When Pb2Pd (space group I4/mmm) is calculated with rev-vdW-DF2, the minimum optical phonon frequency ω_min at the Γ point (imaginary modes negative) is 45.78 1/cm.